Relaxed structures from a DFT study of atomic F adsorbed on Si-terminated tetragonal WSi2(112) precovered with 4.8 O per nm²

They can include metastable forms and reference structures, such as a clean host or a free molecule. Learned potentials proposed many of the starting structures, and made any amorphous part.

A slab (O6Si60W24), relaxed in rev-vdW-DF2 with the first 48 atoms held:
90
Lattice="12.8777 0 0 -3.2607 9.6582 0 0 0 25" pbc="T T F"
Si 3.079 3.092 6
Si 9.518 3.092 6
Si -0.154 6.311 6
Si 6.285 6.311 6
Si 3.051 9.531 6
Si 9.49 9.531 6
Si 5.51 2.3 6.67
Si 11.949 2.3 6.67
Si 2.276 5.519 6.67
Si 8.715 5.519 6.67
Si -0.957 8.739 6.67
Si 5.482 8.739 6.67
W 1.479 1.485 7.322
W 7.918 1.485 7.322
W 4.685 4.705 7.322
W 11.124 4.705 7.322
W 1.451 7.924 7.322
W 7.89 7.924 7.322
Si 3.887 0.671 7.973
Si 10.326 0.671 7.973
Si 0.654 3.89 7.973
Si 7.093 3.89 7.973
Si 3.86 7.109 7.973
Si 10.299 7.109 7.973
Si 3.085 3.098 8.643
Si 9.524 3.098 8.643
Si -0.148 6.317 8.643
Si 6.29 6.317 8.643
Si 3.057 9.537 8.643
Si 9.496 9.537 8.643
W 5.493 2.283 9.294
W 11.932 2.283 9.294
W 2.26 5.503 9.294
W 8.699 5.503 9.294
W -0.973 8.722 9.294
W 5.465 8.722 9.294
Si 1.462 1.468 9.946
Si 7.901 1.468 9.946
Si 4.668 4.688 9.946
Si 11.107 4.688 9.946
Si 1.435 7.907 9.946
Si 7.874 7.907 9.946
Si 3.893 0.676 10.616
Si 10.332 0.676 10.616
Si 0.66 3.896 10.616
Si 7.099 3.896 10.616
Si 3.866 7.115 10.616
Si 10.304 7.115 10.616
W 9.514 3.092 11.305
W -0.153 6.312 11.315
W 6.286 6.311 11.33
W 3.062 9.535 11.317
W 9.485 9.524 11.3
W 3.084 3.101 11.359
Si 5.503 2.248 11.949
Si 11.911 2.29 11.882
Si 2.224 5.514 11.95
Si 8.691 5.51 11.896
Si -0.965 8.707 11.882
Si 5.469 8.725 11.898
Si 7.937 1.466 12.529
Si 11.135 4.665 12.535
Si 1.418 7.942 12.537
Si 4.68 4.722 12.574
Si 7.937 7.911 12.597
Si 1.431 1.434 12.788
W 3.867 0.615 13.17
W 10.328 0.696 13.223
W 0.597 3.867 13.167
W 7.111 3.926 13.203
W 10.338 7.107 13.213
W 3.882 7.162 13.208
Si 3.049 3.051 13.853
Si 9.397 9.424 13.942
Si -0.345 6.053 14.015
Si 2.803 9.327 14.007
Si 9.253 2.818 14.07
Si 6.041 6.05 14.077
Si 12.118 2.141 14.377
Si 9.02 5.324 14.412
Si 5.794 8.544 14.42
Si -1.101 8.889 14.378
Si 5.909 2.357 14.63
Si 2.351 5.907 14.638
O 4.199 2.287 14.866
O 2.279 4.196 14.863
O 6.48 0.878 15.156
O 9.795 4.004 15.179
O 0.867 6.462 15.165
O 6.588 7.233 15.187

A slab (O6Si60W24), relaxed in rev-vdW-DF2 with the first 48 atoms held:
90
Lattice="12.8777 0 0 -3.2607 9.6582 0 0 0 25" pbc="T T F"
Si 3.079 3.092 6
Si 9.518 3.092 6
Si -0.154 6.311 6
Si 6.285 6.311 6
Si 3.051 9.531 6
Si 9.49 9.531 6
Si 5.51 2.3 6.67
Si 11.949 2.3 6.67
Si 2.276 5.519 6.67
Si 8.715 5.519 6.67
Si -0.957 8.739 6.67
Si 5.482 8.739 6.67
W 1.479 1.485 7.322
W 7.918 1.485 7.322
W 4.685 4.705 7.322
W 11.124 4.705 7.322
W 1.451 7.924 7.322
W 7.89 7.924 7.322
Si 3.887 0.671 7.973
Si 10.326 0.671 7.973
Si 0.654 3.89 7.973
Si 7.093 3.89 7.973
Si 3.86 7.109 7.973
Si 10.299 7.109 7.973
Si 3.085 3.098 8.643
Si 9.524 3.098 8.643
Si -0.148 6.317 8.643
Si 6.29 6.317 8.643
Si 3.057 9.537 8.643
Si 9.496 9.537 8.643
W 5.493 2.283 9.294
W 11.932 2.283 9.294
W 2.26 5.503 9.294
W 8.699 5.503 9.294
W -0.973 8.722 9.294
W 5.465 8.722 9.294
Si 1.462 1.468 9.946
Si 7.901 1.468 9.946
Si 4.668 4.688 9.946
Si 11.107 4.688 9.946
Si 1.435 7.907 9.946
Si 7.874 7.907 9.946
Si 3.893 0.676 10.616
Si 10.332 0.676 10.616
Si 0.66 3.896 10.616
Si 7.099 3.896 10.616
Si 3.866 7.115 10.616
Si 10.304 7.115 10.616
W 3.072 3.103 11.329
W 9.512 3.091 11.294
W -0.148 6.303 11.307
W 6.29 6.313 11.319
W 9.487 9.51 11.279
W 3.052 9.55 11.293
Si 11.91 2.273 11.877
Si 8.685 5.501 11.91
Si -0.954 8.699 11.868
Si 5.466 8.739 11.897
Si 5.462 2.268 11.965
Si 2.225 5.489 12.056
Si 7.914 1.478 12.524
Si 1.434 7.954 12.534
Si 4.644 4.717 12.567
Si 11.139 4.677 12.555
Si 7.948 7.911 12.606
Si 1.459 1.434 12.711
W 3.876 0.639 13.157
W 10.328 0.696 13.213
W 0.615 3.831 13.159
W 7.085 3.924 13.206
W 10.37 7.093 13.231
W 3.878 7.221 13.186
Si 9.426 9.437 13.893
Si 9.217 2.791 14.089
Si -0.243 5.992 14.103
Si 5.991 6.043 14.085
Si 2.776 9.369 14.056
Si 12.15 2.133 14.35
Si 2.803 3.411 14.311
Si -1.046 8.851 14.335
Si 9.01 5.299 14.416
Si 5.791 8.538 14.41
Si 5.734 2.307 14.55
Si 2.433 6.008 14.74
O 3.994 2.246 14.794
O 6.431 0.92 15.212
O 9.8 3.981 15.168
O 0.923 6.548 15.243
O 6.587 7.229 15.171
O 3.016 4.614 15.475

A slab (O6Si60W24), relaxed in rev-vdW-DF2 with the first 48 atoms held:
90
Lattice="12.8777 0 0 -3.2607 9.6582 0 0 0 25" pbc="T T F"
Si 3.079 3.092 6
Si 9.518 3.092 6
Si -0.154 6.311 6
Si 6.285 6.311 6
Si 3.051 9.531 6
Si 9.49 9.531 6
Si 5.51 2.3 6.67
Si 11.949 2.3 6.67
Si 2.276 5.519 6.67
Si 8.715 5.519 6.67
Si -0.957 8.739 6.67
Si 5.482 8.739 6.67
W 1.479 1.485 7.322
W 7.918 1.485 7.322
W 4.685 4.705 7.322
W 11.124 4.705 7.322
W 1.451 7.924 7.322
W 7.89 7.924 7.322
Si 3.887 0.671 7.973
Si 10.326 0.671 7.973
Si 0.654 3.89 7.973
Si 7.093 3.89 7.973
Si 3.86 7.109 7.973
Si 10.299 7.109 7.973
Si 3.085 3.098 8.643
Si 9.524 3.098 8.643
Si -0.148 6.317 8.643
Si 6.29 6.317 8.643
Si 3.057 9.537 8.643
Si 9.496 9.537 8.643
W 5.493 2.283 9.294
W 11.932 2.283 9.294
W 2.26 5.503 9.294
W 8.699 5.503 9.294
W -0.973 8.722 9.294
W 5.465 8.722 9.294
Si 1.462 1.468 9.946
Si 7.901 1.468 9.946
Si 4.668 4.688 9.946
Si 11.107 4.688 9.946
Si 1.435 7.907 9.946
Si 7.874 7.907 9.946
Si 3.893 0.676 10.616
Si 10.332 0.676 10.616
Si 0.66 3.896 10.616
Si 7.099 3.896 10.616
Si 3.866 7.115 10.616
Si 10.304 7.115 10.616
W 3.069 3.095 11.294
W -0.154 6.3 11.312
W 6.28 6.333 11.298
W 3.053 9.513 11.275
W 9.503 9.536 11.314
W 9.525 3.09 11.359
Si 5.502 2.282 11.866
Si 2.285 5.489 11.881
Si -0.985 8.723 11.933
Si 5.481 8.727 11.874
Si 11.927 2.268 11.973
Si 8.654 5.507 11.951
Si 1.49 1.454 12.541
Si 4.673 4.713 12.533
Si 11.14 4.708 12.614
Si 7.899 7.992 12.595
Si 1.465 7.898 12.657
Si 7.885 1.474 12.755
W 3.946 0.683 13.149
W 7.033 3.892 13.145
W 10.318 0.682 13.19
W 0.731 3.895 13.22
W 3.911 7.117 13.209
W 10.287 7.079 13.165
Si 2.971 9.524 13.913
Si 6.079 6.055 14.047
Si -0.268 6.265 13.96
Si 2.817 2.761 14.103
Si 9.629 2.906 14.171
Si 2.137 5.79 14.329
Si 5.259 9.042 14.342
Si 9.727 9.152 14.334
Si 5.294 2.597 14.387
Si 8.696 5.795 14.545
Si -0.635 8.724 14.483
Si -0.712 2.458 14.597
O 11.922 0.735 14.806
O 8.547 4.09 14.815
O 3.989 3.34 15.207
O 7.302 6.495 15.173
O 10.849 3.138 15.342
O -1.887 9.395 15.421

A slab (O6Si60W24), relaxed in rev-vdW-DF2 with the first 48 atoms held:
90
Lattice="12.8777 0 0 -3.2607 9.6582 0 0 0 25" pbc="T T F"
Si 3.079 3.092 6
Si 9.518 3.092 6
Si -0.154 6.311 6
Si 6.285 6.311 6
Si 3.051 9.531 6
Si 9.49 9.531 6
Si 5.51 2.3 6.67
Si 11.949 2.3 6.67
Si 2.276 5.519 6.67
Si 8.715 5.519 6.67
Si -0.957 8.739 6.67
Si 5.482 8.739 6.67
W 1.479 1.485 7.322
W 7.918 1.485 7.322
W 4.685 4.705 7.322
W 11.124 4.705 7.322
W 1.451 7.924 7.322
W 7.89 7.924 7.322
Si 3.887 0.671 7.973
Si 10.326 0.671 7.973
Si 0.654 3.89 7.973
Si 7.093 3.89 7.973
Si 3.86 7.109 7.973
Si 10.299 7.109 7.973
Si 3.085 3.098 8.643
Si 9.524 3.098 8.643
Si -0.148 6.317 8.643
Si 6.29 6.317 8.643
Si 3.057 9.537 8.643
Si 9.496 9.537 8.643
W 5.493 2.283 9.294
W 11.932 2.283 9.294
W 2.26 5.503 9.294
W 8.699 5.503 9.294
W -0.973 8.722 9.294
W 5.465 8.722 9.294
Si 1.462 1.468 9.946
Si 7.901 1.468 9.946
Si 4.668 4.688 9.946
Si 11.107 4.688 9.946
Si 1.435 7.907 9.946
Si 7.874 7.907 9.946
Si 3.893 0.676 10.616
Si 10.332 0.676 10.616
Si 0.66 3.896 10.616
Si 7.099 3.896 10.616
Si 3.866 7.115 10.616
Si 10.304 7.115 10.616
W 9.504 3.09 11.268
W -0.171 6.329 11.31
W 6.299 6.3 11.318
W 3.064 9.54 11.318
W 9.496 9.525 11.303
W 3.098 3.095 11.365
Si 5.516 2.251 11.945
Si 11.918 2.295 11.946
Si 8.696 5.521 11.866
Si -0.986 8.726 11.893
Si 5.476 8.721 11.895
Si 2.23 5.516 11.966
Si 1.433 7.936 12.511
Si 7.963 1.498 12.587
Si 11.096 4.646 12.633
Si 4.697 4.715 12.564
Si 7.962 7.919 12.62
Si 1.422 1.493 12.822
W 0.591 3.933 13.114
W 3.871 0.607 13.185
W 10.312 0.65 13.163
W 7.128 3.918 13.219
W 3.897 7.149 13.193
W 10.35 7.104 13.223
Si 9.534 2.948 13.92
Si 3.059 3.02 13.867
Si 12.591 0.198 13.955
Si -0.281 6.092 14.026
Si 2.837 9.313 14
Si 6.049 6.052 14.072
Si 9.019 5.293 14.32
Si 5.792 8.536 14.411
Si -0.889 8.702 14.415
Si 5.938 2.348 14.64
Si 2.339 5.824 14.564
Si 11.999 2.469 14.704
O -2.608 8.688 14.815
O 4.235 2.269 14.866
O 2.288 4.126 14.895
O 6.5 0.865 15.155
O 0.92 6.443 15.208
O 6.605 7.23 15.176

A slab (FO6Si60W24), relaxed in rev-vdW-DF2 with the first 48 atoms held:
91
Lattice="12.8777 0 0 -3.2607 9.6582 0 0 0 22.5" pbc="T T F"
Si 3.079 3.092 6
Si 9.518 3.092 6
Si -0.154 6.311 6
Si 6.285 6.311 6
Si 3.051 9.531 6
Si 9.49 9.531 6
Si 5.51 2.3 6.67
Si 11.949 2.3 6.67
Si 2.276 5.519 6.67
Si 8.715 5.519 6.67
Si -0.957 8.739 6.67
Si 5.482 8.739 6.67
W 1.479 1.485 7.322
W 7.918 1.485 7.322
W 4.685 4.705 7.322
W 11.124 4.705 7.322
W 1.451 7.924 7.322
W 7.89 7.924 7.322
Si 3.887 0.671 7.973
Si 10.326 0.671 7.973
Si 0.654 3.89 7.973
Si 7.093 3.89 7.973
Si 3.86 7.109 7.973
Si 10.299 7.109 7.973
Si 3.085 3.098 8.643
Si 9.524 3.098 8.643
Si -0.148 6.317 8.643
Si 6.29 6.317 8.643
Si 3.057 9.537 8.643
Si 9.496 9.537 8.643
W 5.493 2.283 9.294
W 11.932 2.283 9.294
W 2.26 5.503 9.294
W 8.699 5.503 9.294
W -0.973 8.722 9.294
W 5.465 8.722 9.294
Si 1.462 1.468 9.946
Si 7.901 1.468 9.946
Si 4.668 4.688 9.946
Si 11.107 4.688 9.946
Si 1.435 7.907 9.946
Si 7.874 7.907 9.946
Si 3.893 0.676 10.616
Si 10.332 0.676 10.616
Si 0.66 3.896 10.616
Si 7.099 3.896 10.616
Si 3.866 7.115 10.616
Si 10.304 7.115 10.616
W 3.078 3.101 11.349
W 9.515 3.089 11.292
W -0.153 6.31 11.31
W 6.282 6.315 11.321
W 3.063 9.529 11.305
W 9.486 9.525 11.302
Si 5.513 2.255 11.948
Si 11.906 2.293 11.874
Si 8.682 5.504 11.906
Si -0.963 8.706 11.876
Si 5.465 8.727 11.9
Si 2.225 5.515 11.952
Si 7.915 1.479 12.536
Si 11.134 4.666 12.531
Si 1.426 7.945 12.548
Si 4.693 4.715 12.567
Si 7.936 7.911 12.597
Si 1.434 1.437 12.804
W 3.863 0.613 13.175
W 10.32 0.696 13.218
W 0.6 3.869 13.165
W 7.111 3.916 13.189
W 10.339 7.1 13.215
W 3.878 7.162 13.206
Si 3.106 3.04 13.845
Si 9.395 9.415 13.946
Si -0.34 6.039 14.028
Si 2.829 9.378 13.997
Si 9.222 2.801 14.091
Si 6.038 6.029 14.093
Si 12.117 2.132 14.346
Si -1.07 8.867 14.346
Si 9.012 5.302 14.415
Si 5.786 8.535 14.415
Si 2.357 5.891 14.637
O 4.273 2.264 14.779
O 2.287 4.169 14.835
Si 6.019 2.514 15.012
O 6.523 0.905 15.111
O 9.807 3.99 15.172
O 0.876 6.447 15.174
O 6.585 7.231 15.182
F 6.034 3.016 16.543

A slab (FO6Si60W24), relaxed in rev-vdW-DF2 with the first 48 atoms held:
91
Lattice="12.8777 0 0 -3.2607 9.6582 0 0 0 22.5" pbc="T T F"
Si 3.079 3.092 6
Si 9.518 3.092 6
Si -0.154 6.311 6
Si 6.285 6.311 6
Si 3.051 9.531 6
Si 9.49 9.531 6
Si 5.51 2.3 6.67
Si 11.949 2.3 6.67
Si 2.276 5.519 6.67
Si 8.715 5.519 6.67
Si -0.957 8.739 6.67
Si 5.482 8.739 6.67
W 1.479 1.485 7.322
W 7.918 1.485 7.322
W 4.685 4.705 7.322
W 11.124 4.705 7.322
W 1.451 7.924 7.322
W 7.89 7.924 7.322
Si 3.887 0.671 7.973
Si 10.326 0.671 7.973
Si 0.654 3.89 7.973
Si 7.093 3.89 7.973
Si 3.86 7.109 7.973
Si 10.299 7.109 7.973
Si 3.085 3.098 8.643
Si 9.524 3.098 8.643
Si -0.148 6.317 8.643
Si 6.29 6.317 8.643
Si 3.057 9.537 8.643
Si 9.496 9.537 8.643
W 5.493 2.283 9.294
W 11.932 2.283 9.294
W 2.26 5.503 9.294
W 8.699 5.503 9.294
W -0.973 8.722 9.294
W 5.465 8.722 9.294
Si 1.462 1.468 9.946
Si 7.901 1.468 9.946
Si 4.668 4.688 9.946
Si 11.107 4.688 9.946
Si 1.435 7.907 9.946
Si 7.874 7.907 9.946
Si 3.893 0.676 10.616
Si 10.332 0.676 10.616
Si 0.66 3.896 10.616
Si 7.099 3.896 10.616
Si 3.866 7.115 10.616
Si 10.304 7.115 10.616
W 3.076 3.094 11.346
W 9.516 3.079 11.297
W -0.149 6.326 11.319
W 6.289 6.308 11.317
W 3.055 9.529 11.302
W 9.483 9.523 11.295
Si 11.91 2.289 11.87
Si 8.692 5.502 11.904
Si -0.968 8.725 11.88
Si 5.483 8.704 11.895
Si 5.487 2.282 11.96
Si 2.235 5.482 11.958
Si 11.148 4.663 12.533
Si 7.909 1.474 12.56
Si 4.684 4.68 12.559
Si 1.447 7.931 12.598
Si 7.954 7.897 12.593
Si 1.469 1.461 12.704
W 0.606 3.878 13.15
W 3.873 0.66 13.215
W 10.325 0.685 13.223
W 7.145 3.905 13.181
W 3.895 7.096 13.206
W 10.355 7.1 13.216
Si 3.017 9.313 13.828
Si 9.416 9.42 13.93
Si 9.263 2.809 14.09
Si -0.327 6.025 14.062
Si 6.05 5.989 14.087
Si 3.334 2.923 14.172
Si 12.157 2.112 14.336
Si -1.074 8.899 14.348
Si 9.033 5.301 14.413
Si 5.823 8.505 14.406
Si 2.299 5.764 14.572
O 5.596 0.886 14.758
O 2.165 4.045 14.783
Si 6.041 2.607 15.051
O 9.832 3.997 15.178
O 0.899 6.445 15.199
O 6.597 7.196 15.179
O 4.499 3.174 15.34
F 6.73 2.441 16.496

A slab (O6Si60W24), relaxed in rev-vdW-DF2 with the first 48 atoms held:
90
Lattice="12.8777 0 0 -3.2607 9.6582 0 0 0 22.5" pbc="T T F"
Si 3.079 3.092 6
Si 9.518 3.092 6
Si -0.154 6.311 6
Si 6.285 6.311 6
Si 3.051 9.531 6
Si 9.49 9.531 6
Si 5.51 2.3 6.67
Si 11.949 2.3 6.67
Si 2.276 5.519 6.67
Si 8.715 5.519 6.67
Si -0.957 8.739 6.67
Si 5.482 8.739 6.67
W 1.479 1.485 7.322
W 7.918 1.485 7.322
W 4.685 4.705 7.322
W 11.124 4.705 7.322
W 1.451 7.924 7.322
W 7.89 7.924 7.322
Si 3.887 0.671 7.973
Si 10.326 0.671 7.973
Si 0.654 3.89 7.973
Si 7.093 3.89 7.973
Si 3.86 7.109 7.973
Si 10.299 7.109 7.973
Si 3.085 3.098 8.643
Si 9.524 3.098 8.643
Si -0.148 6.317 8.643
Si 6.29 6.317 8.643
Si 3.057 9.537 8.643
Si 9.496 9.537 8.643
W 5.493 2.283 9.294
W 11.932 2.283 9.294
W 2.26 5.503 9.294
W 8.699 5.503 9.294
W -0.973 8.722 9.294
W 5.465 8.722 9.294
Si 1.462 1.468 9.946
Si 7.901 1.468 9.946
Si 4.668 4.688 9.946
Si 11.107 4.688 9.946
Si 1.435 7.907 9.946
Si 7.874 7.907 9.946
Si 3.893 0.676 10.616
Si 10.332 0.676 10.616
Si 0.66 3.896 10.616
Si 7.099 3.896 10.616
Si 3.866 7.115 10.616
Si 10.304 7.115 10.616
W 9.513 3.092 11.306
W -0.154 6.312 11.315
W 6.286 6.31 11.33
W 3.062 9.535 11.317
W 9.485 9.524 11.3
W 3.084 3.101 11.36
Si 5.503 2.248 11.948
Si 11.911 2.289 11.883
Si 8.691 5.509 11.895
Si -0.965 8.707 11.88
Si 5.469 8.724 11.898
Si 2.224 5.514 11.95
Si 7.937 1.466 12.529
Si 11.135 4.665 12.535
Si 1.418 7.941 12.536
Si 4.68 4.722 12.574
Si 7.937 7.911 12.597
Si 1.431 1.434 12.788
W 3.867 0.614 13.171
W 10.327 0.695 13.222
W 0.597 3.867 13.167
W 7.111 3.926 13.203
W 10.338 7.106 13.215
W 3.881 7.161 13.207
Si 3.049 3.049 13.853
Si 9.396 9.424 13.943
Si -0.345 6.051 14.015
Si 2.803 9.326 14.007
Si 9.254 2.817 14.07
Si 6.041 6.05 14.076
Si 12.12 2.137 14.378
Si 9.02 5.322 14.412
Si 5.793 8.543 14.42
Si -1.099 8.886 14.374
Si 5.911 2.358 14.631
Si 2.349 5.905 14.637
O 4.201 2.286 14.865
O 2.277 4.195 14.863
O 6.48 0.878 15.155
O 9.793 4.003 15.18
O 0.866 6.461 15.166
O 6.587 7.233 15.187
